DFT results

We ran HSE06//r2SCAN+rVV10 on the reaction 1/2 H2(g) → H(surface) on initially bare wurtzite ZnO(10-10), after adsorbing 6.0 H per nm² (1.34 nm² cell) (remark: not checked against measurements) and found that its integral reaction energy at this coverage, averaged from zero coverage is -0.34 eV. When the reaction Cl(g) → Cl(surface) on Cl adsorbed on clean GaN(10-10), coverage 8.1 nm⁻² (0.99 nm^2 surface supercell) is calculated with r2SCAN+rVV10 (remark: not checked against measurements; a rebuilt layer, which a real surface needn't reach), the integral reaction energy at this coverage, averaged from zero coverage is -2.99 eV. When the reaction 1/2 Cl2(g) → Cl(surface) on Au(100) + 0.7 Cl/nm² (adsorbed on the bare surface) (1.34 nm^2 surface supercell) is calculated with RPBE//r2SCAN+rVV10 (remark: r2SCAN+rVV10 missed its lab check), the integral reaction energy at this coverage, averaged from zero coverage is -0.89 eV. We ran rev-vdW-DF2//r2SCAN+rVV10 on the reaction 1/2 O2(g) → O(surface) on initially bare RuAl(110), after adsorbing 8.0 O per nm² (1.00 nm² cell) (remark: r2SCAN+rVV10 missed its lab check; a rebuilt layer, which a real surface needn't reach; r2SCAN+rVV10's magnetism here may be an artefact) and found that its mean reaction energy between 4.0 nm⁻² and this coverage is -3.58 eV. We ran r2SCAN+rVV10 on the reaction H2O(g) → O(surface) + H2(g) on oxygen-modified NiSi(010) (initially bare, 7.1 adsorbed O/nm², Pnma indexing with b as the smallest lattice constant) (1.13 nm^2 surface supercell) (remark: not checked against measurements; a rebuilt layer, which a real surface needn't reach; the starting surface has a lower form) and found that its integral reaction energy at this coverage, averaged from zero coverage is -1.56 eV. We ran rev-vdW-DF2//r2SCAN+rVV10 on the reaction Cl(g) → Cl(surface) on initially bare Ru(10-10), after adsorbing 8.7 Cl per nm² (0.92 nm² cell) (remark: r2SCAN+rVV10 missed its lab check; r2SCAN+rVV10's magnetism here may be an artefact) and found that its integral reaction energy at this coverage, averaged from zero coverage is -3.78 eV. When the reaction 1/2 H2(g) → H(surface) on initially bare 4H-SiC(11-20), after adsorbing 7.5 H per nm² (1.07 nm² cell) is calculated with HSE06//r2SCAN+rVV10 (remark: r2SCAN+rVV10 missed its lab check on metals), the integral reaction energy at this coverage, averaged from zero coverage is -1.29 eV and the mean reaction energy between 3.7 nm⁻² and this coverage is -1.30 eV. We ran r2SCAN+rVV10 on the reaction H(surface) + HCl(g) → Cl(surface) + H2(g) on diamond(111), with one H on each top C atom, after replacing 4.6 H per nm² by Cl (0.88 nm^2 surface supercell) (remark: this method missed its lab check on metals) and found that its integral reaction energy at this coverage, averaged from zero coverage is 0.64 eV and its mean reaction energy between 1.1 nm⁻² and this coverage is 0.65 eV. When the reaction HCl(g) → HCl(surface, split or whole) on HCl-covered Ge(110):H (one H atop each top-layer Ge atom, 4.4 adsorbed HCl per nm²) (1.36 nm^2 surface supercell) is calculated with RPBE//r2SCAN+rVV10 (remark: r2SCAN+rVV10 missed its lab check on metals; a rebuilt layer, which a real surface needn't reach), the integral reaction energy at this coverage, averaged from zero coverage is 0.09 eV and the mean reaction energy between 2.9 nm⁻² and this coverage is 0.04 eV. When the reaction O(g) → O(surface) on initially bare CoSi2(111), ending in a Si-Co-Si trilayer, after adsorbing 0.9 O per nm² (1.10 nm² cell) is calculated with RPBE//r2SCAN+rVV10 (remark: not checked against measurements), the integral reaction energy at this coverage, averaged from zero coverage is -5.10 eV. When the reaction HCl(g) → HCl(surface, split or whole) on hydroxylated α-Al2O3(1-102), with 4.1 terminal OH and 4.1 bridging OH per nm², after adsorbing 4.9 HCl per nm² (1.22 nm^2 surface supercell) is calculated with rev-vdW-DF2//r2SCAN+rVV10 (remark: not checked against measurements; the starting surface has a lower form), the integral reaction energy at this coverage, averaged from zero coverage is -1.55 eV and the mean reaction energy between 3.3 nm⁻² and this coverage is -0.93 eV. When the reaction 1/2 Br2(g) → Br(surface) on Br/Si0.5Ge0.5(100)-p(2×2) (buckled dimers) at 9.8 Br nm⁻², from the clean surface (1.23 nm^2 surface supercell) is calculated with r2SCAN+rVV10 (remark: this method missed its lab check on metals; a rebuilt layer, which a real surface needn't reach; one random arrangement of the alloy), the integral reaction energy at this coverage, averaged from zero coverage is -1.80 eV and the mean reaction energy between 8.2 nm⁻² and this coverage is -1.22 eV. We ran RPBE//r2SCAN+rVV10 on the reaction 1/2 Br2(g) → Br(surface) on Br adsorbed on clean GaAs(110), coverage 11.8 nm⁻² (1.35 nm^2 surface supercell) (remark: r2SCAN+rVV10 missed its lab check on metals; a rebuilt layer, which a real surface needn't reach) and found that its integral reaction energy at this coverage, averaged from zero coverage is -0.97 eV and its mean reaction energy between 8.9 nm⁻² and this coverage is -0.55 eV. When the reaction HF(g) → HF(surface, split or whole) on reconstructed fluorinated h-La2O3(0001) with F, after adsorption of 5.0 HF per nm² (1.20 nm^2 surface supercell) is calculated with rev-vdW-DF2//r2SCAN+rVV10 (remark: not checked against measurements; a rebuilt layer, which a real surface needn't reach), the integral reaction energy at this coverage, averaged from zero coverage is -1.52 eV and the mean reaction energy between 3.3 nm⁻² and this coverage is -1.82 eV. We ran RPBE//r2SCAN+rVV10 on the reaction O(surface) + 2 HBr(g) → 2 Br(surface) + H2O(g) on initially bare MgO(100), after replacing 5.7 O per nm² by 2 Br each (1.41 nm² cell) (remark: not checked against measurements; a rebuilt layer, which a real surface needn't reach) and found that its mean reaction energy between 2.8 nm⁻² and this coverage is -0.34 eV. We ran RPBE//r2SCAN+rVV10 on the reaction 1/2 F2(g) → F(surface) on F/Si(111), coverage 3.9 F nm⁻², adsorbed on the clean 2×2 adatom/rest-atom reconstruction (1.53 nm^2 surface supercell) (remark: r2SCAN+rVV10 missed its lab check on metals) and found that its integral reaction energy at this coverage, averaged from zero coverage is -4.39 eV and its mean reaction energy between 2.6 nm⁻² and this coverage is -4.26 eV. We ran r2SCAN+rVV10 on the reaction 1/2 N2(g) → N(surface) on Nb(110) + 6.5 N/nm² (adsorbed on the bare surface) (0.92 nm^2 surface supercell) (remark: this method missed its lab check; a rebuilt layer, which a real surface needn't reach) and found that its integral reaction energy at this coverage, averaged from zero coverage is -2.95 eV and its mean reaction energy between 4.3 nm⁻² and this coverage is -2.69 eV. We ran RPBE//r2SCAN+rVV10 on the reaction F(g) → F(surface) on Pd(111) + 22.9 F/nm² (adsorbed on the bare surface) (0.79 nm^2 surface supercell) (remark: r2SCAN+rVV10 missed its lab check; a rebuilt layer, which a real surface needn't reach; r2SCAN+rVV10's magnetism here may be an artefact) and found that its integral reaction energy at this coverage, averaged from zero coverage is -2.54 eV. We ran rev-vdW-DF2//r2SCAN+rVV10 on the reaction 1/2 Cl2(g) → Cl(surface) on Cl adsorbed on clean ZrN(100), coverage 19.1 nm⁻² (0.84 nm^2 surface supercell) (remark: not checked against measurements; a rebuilt layer, which a real surface needn't reach; its electronic state is in doubt; the slab may be too thin) and found that its integral reaction energy at this coverage, averaged from zero coverage is -2.12 eV and its mean reaction energy between 14.3 nm⁻² and this coverage is -2.04 eV. We ran r2SCAN+rVV10 on the reaction 1/2 O2(g) → O(surface) on Ir(100) + 6.8 O/nm² (adsorbed on the bare surface) (1.18 nm^2 surface supercell) (remark: this method missed its lab check) and found that its integral reaction energy at this coverage, averaged from zero coverage is -2.20 eV and its mean reaction energy between 3.4 nm⁻² and this coverage is -2.21 eV. When the reaction N(surface) + 3 HF(g) → 3 F(surface) + NH3(g) on AlN(0001) at 3 F per 4 top-layer Al, in which 6.0 N atoms per nm² have each been replaced by 3 F (1.00 nm^2 surface supercell) is calculated with r2SCAN+rVV10 (remark: not checked against measurements; a rebuilt layer, which a real surface needn't reach; the polar slab has an unscreened field), the integral reaction energy at this coverage, averaged from zero coverage is -4.50 eV and the mean reaction energy between 4.0 nm⁻² and this coverage is -4.07 eV. When the reaction HF(g) → F(surface) + 1/2 H2(g) on Rh(111) + 16.1 F/nm² (adsorbed on the bare surface) (0.75 nm^2 surface supercell) is calculated with RPBE//r2SCAN+rVV10 (remark: r2SCAN+rVV10 missed its lab check; a rebuilt layer, which a real surface needn't reach; r2SCAN+rVV10's magnetism here may be an artefact), the integral reaction energy at this coverage, averaged from zero coverage is 0.86 eV. When the reaction O(g) → O(surface) on Ag(111) + 3.5 O/nm² (adsorbed on the bare surface) (0.86 nm^2 surface supercell) is calculated with rev-vdW-DF2//r2SCAN+rVV10 (remark: r2SCAN+rVV10 missed its lab check), the integral reaction energy at this coverage, averaged from zero coverage is -3.57 eV. When the reaction OH(surface) + 1/2 Br2(g) → Br(surface) + 1/2 O2(g) + 1/2 H2(g) on OH/NH-terminated β-Si3N4(0001) (6.0/6.0 per nm²) after swapping 0.7 OH per nm² for Br (1.50 nm^2 surface supercell) is calculated with HSE06//r2SCAN+rVV10 (remark: not checked against measurements; the starting surface has a lower form), the integral reaction energy at this coverage, averaged from zero coverage is 2.49 eV. We ran rev-vdW-DF2//r2SCAN+rVV10 on the reaction HBr(g) → HBr(surface, split or whole) on originally pristine α-quartz SiO2(0001) siloxane surface that has adsorbed 7.0 HBr per square nanometer (1.44 nm^2 surface supercell) (remark: not checked against measurements; a rebuilt layer, which a real surface needn't reach) and found that its integral reaction energy at this coverage, averaged from zero coverage is -0.55 eV and its mean reaction energy between 4.9 nm⁻² and this coverage is -0.20 eV. We ran rev-vdW-DF2//r2SCAN+rVV10 on the reaction 1/2 N2(g) → N(surface) on Al(100) + 3.1 N/nm² (adsorbed on the bare surface) (1.27 nm^2 surface supercell) (remark: r2SCAN+rVV10 missed its lab check; a rebuilt layer, which a real surface needn't reach) and found that its integral reaction energy at this coverage, averaged from zero coverage is -1.64 eV and its mean reaction energy between 0.8 nm⁻² and this coverage is -1.78 eV. We ran RPBE//r2SCAN+rVV10 on the reaction N(g) → N(surface) on initially bare InP(110), after adsorbing 1.4 N per nm² (1.47 nm² cell) (remark: r2SCAN+rVV10 missed its lab check on metals; a rebuilt layer, which a real surface needn't reach; this coverage is unstable against its neighbours, or a lower structure was missed) and found that its integral reaction energy at this coverage, averaged from zero coverage is -4.08 eV. We ran rev-vdW-DF2//r2SCAN+rVV10 on the reaction HF(g) → HF(surface, split or whole) on HF/anatase-TiO2(001) (coverage 3.1 nm⁻², clean starting surface) (1.28 nm^2 surface supercell) (remark: not checked against measurements; a rebuilt layer, which a real surface needn't reach; the starting surface has a lower form) and found that its integral reaction energy at this coverage, averaged from zero coverage is -2.01 eV and its mean reaction energy between 1.6 nm⁻² and this coverage is -1.66 eV. When the reaction O(surface) + 1/2 S2(g) → S(surface) + 1/2 O2(g) on initially bare rutile SnO2(110), after replacing 3.1 O per nm² by S (1.29 nm^2 surface supercell) is calculated with r2SCAN+rVV10 (remark: not checked against measurements; sensitive to the slab's thickness), the integral reaction energy at this coverage, averaged from zero coverage is 1.12 eV. We ran r2SCAN+rVV10 on the reaction HBr(g) → Br(surface) + 1/2 H2(g) on Mo(100) + 15.2 Br/nm² (adsorbed on the bare surface) (0.79 nm^2 surface supercell) (remark: this method missed its lab check; a rebuilt layer, which a real surface needn't reach; r2SCAN+rVV10's magnetism here may be an artefact) and found that its integral reaction energy at this coverage, averaged from zero coverage is -1.44 eV. When the reaction F(g) → F(surface) on initially bare HfN(100), after adsorbing 19.6 F per nm² (0.81 nm² cell) is calculated with rev-vdW-DF2//r2SCAN+rVV10 (remark: not checked against measurements; a rebuilt layer, which a real surface needn't reach; the slab may be too thin), the integral reaction energy at this coverage, averaged from zero coverage is -5.66 eV. We ran r2SCAN+rVV10 on the reaction O(surface) + Cl2(g) → 2 Cl(surface) + 1/2 O2(g) on initially clean monoclinic WO3(001) with 5.5 × 10¹⁴ O atoms per cm² replaced, each by 2 Cl atoms (1.08 nm^2 surface supercell) (remark: not checked against measurements; a rebuilt layer, which a real surface needn't reach) and found that its integral reaction energy at this coverage, averaged from zero coverage is 0.42 eV.